Compound, Space group, Functional, Volume [Å³ per atom]
SrZn2Bi2, #164, HSE12s, 29.6
NaSmO2, #141, LDA+U, 13.9
Ga2SbSe, #12, GGA-PBEsol, 21.6
Ta2PdSi2, #71, HSE03, 15.0